1. gaseous WF6(thf), name: hexafluoro(tetrahydrofuran)tungsten: ωB97X-D3(BJ) Hirshfeld charge on the W atom 0.93 e, Hirshfeld charge on each F atom -0.20 e, Hirshfeld charge on the tetrahydrofuran ligand 0.26 e